Task: estimate the HSE06-D3(BJ)//r2SCAN+rVV10 result for the reaction In* + F* + H2O(g) → In(OH)* + HF(g) at a top In atom (originally bonded to 3 O and 3 F) on fluorinated bixbyite In2O3(111), with 3.4 F per nm² (1.78 nm² cell) (remark: not checked against measurements).
Answer: reaction energy of the ligand's uptake 0.09 eV

Task: estimate the RPBE//r2SCAN+rVV10 result for the reaction Hf(acac)2* + F* + Sn(acac)2(g) → Hf(acac)3* + SnF(acac)(g) at a top Hf atom (originally bonded to 6 F) on amorphous form of HfOF₂ (lateral cell area of 1.39 nm²) (remark: not checked against measurements; a state may be metastable; crowded by its periodic images; one site of one small amorphous model).
Answer: reaction energy of the ligand's uptake 0.94 eV

Q: What does r2SCAN+rVV10 give for the reaction Zn(CH3)* + F* + Al(CH3)3(g) → Zn(CH3)2* + AlF(CH3)2(g) at a top Zn atom (originally bonded to 5 F) on ZnF2(101) (1.32 nm² cell) (remark: not checked against measurements; a state may be metastable)?
A: The reaction energy of the ligand's uptake is 0.05 eV.

Q: What does ωB97M-V//r2SCAN+rVV10 give for the reaction Hf* + TMEDA(g) → Hf(TMEDA)* (TMEDA = tetramethylethylenediamine) at a top Hf atom (originally bonded to 6 F; already out on the surface, 6.3 Å from its lattice site) on fluorinated monoclinic HfO2(-111), with 18.3 F per nm² (in a rebuilt form of the surface, 1.31 nm² cell) (remark: not checked against measurements; the surface has many rebuilt forms, and lower ones may exist; the surface is metastable, as it has a lower form)?
A: The reaction energy of the ligand's uptake is -2.91 eV.

Task: estimate the HSE06-D3(BJ)//r2SCAN+rVV10 result for the reaction Al* + THF(g) → Al(THF)* at a top Al atom (originally bonded to 6 F) on α-AlF₃(011̄2), six-coordinated site (lateral cell area of 1.92 nm²) (remark: not checked against measurements; a state may be metastable).
Answer: reaction energy of the ligand's uptake -1.65 eV

Q: What does RPBE//r2SCAN+rVV10 give for the reaction MgCl* + F* + SiCl4(g) → MgCl2* + SiFCl3(g) at a top Mg atom (originally bonded to 3 O and 3 F) on fluorinated MgO(111), with 13.1 F per nm² (lateral cell area of 1.22 nm²) (remark: not checked against measurements; a state may be metastable)?
A: The reaction energy of the ligand's uptake is 0.60 eV.

Q: What does r2SCAN+rVV10 give for the reaction Mg* + F* + Htfac(g) → Mg(tfac)* + HF(g) (tfac = trifluoroacetylacetonate) at a top Mg atom (originally bonded to 5 F) on (110) surface of MgF₂ (lateral cell area of 1.58 nm²) (remark: not checked against measurements)?
A: The reaction energy of the ligand's uptake is -0.55 eV.

Q: What does HSE06-D3(BJ)//r2SCAN+rVV10 give for the reaction Sc(hfac)2* + Hhfac(g) → Sc(hfac)3* + H* (on O) at a top Sc atom (originally bonded to 5 O) on clean (111) surface of bixbyite Sc₂O₃ (lateral cell area of 1.67 nm²) (remark: not checked against measurements; a state may be metastable; crowded by its periodic images; the last uptake includes an O atom's return to its site)?
A: The reaction energy of the ligand's uptake is -1.89 eV.

Task: estimate the rev-vdW-DF2//r2SCAN+rVV10 result for the reaction GaBr* + Cl* + HBr(g) → GaBr2* + HCl(g) at a top Ga atom (originally bonded to 3 N and 2 Cl) on GaN (0001) slab carrying 0.75 Cl per top Ga (lateral cell area of 1.05 nm²) (remark: not checked against measurements; the polar slab has an unscreened field).
Answer: reaction energy of the ligand's uptake -0.03 eV

Q: What does RPBE//r2SCAN+rVV10 give for the reaction Mn* + Cl* + HCOOH(g) → Mn(HCOO)* + HCl(g) at a top Mn atom (originally bonded to 5 Cl) on (101̄4) surface of MnCl₂ (lateral cell area of 1.58 nm²) (remark: not checked against measurements)?
A: The reaction energy of the ligand's uptake is 0.45 eV.

Q: What does rev-vdW-DF2//r2SCAN+rVV10 give for the reaction Sn(NH2)* + F* + NH3(g) → Sn(NH2)2* + HF(g) at a top Sn atom (originally bonded to 5 O and 1 F) on fluorinated (110) surface of rutile SnO₂ bearing 9.3 F atoms per nm² (lateral cell area of 1.29 nm²) (remark: not checked against measurements; a state may be metastable; sensitive to the slab's thickness)?
A: The reaction energy of the ligand's uptake is 2.15 eV.

Q: What does ωB97M-V//r2SCAN+rVV10 give for the reaction Ti(dmae)* + Hdmae(g) → Ti(dmae)2* + H* (on O) (dmae = 2-dimethylaminoethoxide) at a top Ti atom (originally bonded to 5 O) on pristine (101) facet of anatase TiO₂ (lateral cell area of 1.55 nm²) (remark: not checked against measurements; crowded by its periodic images)?
A: The reaction energy of the ligand's uptake is -1.58 eV.

Task: estimate the r2SCAN+rVV10 result for the reaction Sc* + F* + HI(g) → ScI* + HF(g) at a top Sc atom (originally bonded to 6 F) on ScF₃(100) surface at a six-coordinate site (lateral cell area of 1.62 nm²) (remark: not checked against measurements).
Answer: reaction energy of the ligand's uptake -0.01 eV

Q: What does RPBE//r2SCAN+rVV10 give for the reaction Pd* + Cl* + HI(g) → PdI* + HCl(g) at a top Pd atom (originally bonded to 4 Cl) on α-phase PdCl₂(110) (lateral cell area of 1.55 nm²) (remark: not checked against measurements)?
A: The reaction energy of the ligand's uptake is -0.56 eV.

Q: What does RPBE//r2SCAN+rVV10 give for the reaction Cu* + Cl* + CH3SH(g) → Cu(SCH3)* + HCl(g) at a top Cu atom (originally bonded to 4 Cl) on CuCl2(001) (1.67 nm² cell) (remark: not checked against measurements; a lower magnetic state may exist; its electronic state is in doubt)?
A: The reaction energy of the ligand's uptake is -0.06 eV.

Q: What does RPBE//r2SCAN+rVV10 give for the reaction CaCl2* + NH3(g) → CaCl2(NH3)* at a top Ca atom (originally bonded to 5 O) on clean CaO(100) (lateral cell area of 1.37 nm²) (remark: not checked against measurements; a state may be metastable)?
A: The reaction energy of the ligand's uptake is 0.04 eV.

Q: What does ωB97M-V//r2SCAN+rVV10 give for the reaction Zr(CH3COO)* + F* + CH3COOH(g) → Zr(CH3COO)2* + HF(g) at a top Zr atom (originally bonded to 6 F) on β-ZrF4(100) (1.54 nm² cell) (remark: not checked against measurements)?
A: The reaction energy of the ligand's uptake is -0.48 eV.

Task: estimate the HSE06-D3(BJ)//r2SCAN+rVV10 result for the reaction LaCl3(CO)* + CO(g) → LaCl3(CO)2* at a top La atom (originally bonded to 6 O) on unfunctionalized hexagonal La₂O₃(0001) (lateral cell area of 1.20 nm²) (remark: not checked against measurements; a state may be metastable; the last uptake includes an O atom's return to its site).
Answer: reaction energy of the ligand's uptake 0.18 eV

Task: estimate the HSE06-D3(BJ)//r2SCAN+rVV10 result for the reaction Zr(OCH3)3* + F* + Si(CH3)3(OCH3)(g) → Zr(OCH3)4* + SiF(CH3)3(g) at a top Zr atom (originally bonded to 6 F) on amorphous ZrF4 (1.39 nm² cell) (remark: not checked against measurements; a state may be metastable; one site of one small amorphous model).
Answer: reaction energy of the ligand's uptake 0.22 eV

Task: estimate the RPBE//r2SCAN+rVV10 result for the reaction La* + Cl* + HBr(g) → LaBr* + HCl(g) at a top La atom (originally bonded to 8 Cl) on LaCl3(10-10) (1.96 nm² cell) (remark: not checked against measurements).
Answer: reaction energy of the ligand's uptake -0.05 eV

Q: What does r2SCAN+rVV10 give for the reaction Y(CH3)* + F* + CH4(g) → Y(CH3)2* + HF(g) at the added Y atom (originally bonded to 6 F) on YF3(010) with one added YF3 unit (1.66 nm² cell) (remark: not checked against measurements)?
A: The reaction energy of the ligand's uptake is 3.06 eV.

Q: What does r2SCAN+rVV10 give for the reaction Ga(OiPr)2* + F* + iPrOH(g) → Ga(OiPr)3* + HF(g) at a top Ga atom (originally bonded to 5 F) on GaF₃(011̄2) (5-fold-coordinated site) (lateral cell area of 2.01 nm²) (remark: not checked against measurements; a state is an ion pair, not a neutral adsorbed molecule; a state may be metastable)?
A: The reaction energy of the ligand's uptake is 0.42 eV.

Task: estimate the rev-vdW-DF2//r2SCAN+rVV10 result for the reaction AlCl3(py)* + pyridine(g) → AlCl3(py)2* (py = pyridine) at a top Al atom (originally bonded to 3 O) on a-Al₂O₃ surface, no adsorbates (lateral cell area of 1.11 nm²) (remark: not checked against measurements; a state may be metastable; crowded by its periodic images; one patch of a glass that a learned potential made).
Answer: reaction energy of the ligand's uptake -0.52 eV

Task: estimate the rev-vdW-DF2//r2SCAN+rVV10 result for the reaction Sn(dmae)* + F* + Hdmae(g) → Sn(dmae)2* + HF(g) (dmae = 2-dimethylaminoethoxide) at a top Sn atom (originally bonded to 6 F) on (001) surface of SnF₄ (lateral cell area of 1.65 nm²) (remark: not checked against measurements).
Answer: reaction energy of the ligand's uptake 0.01 eV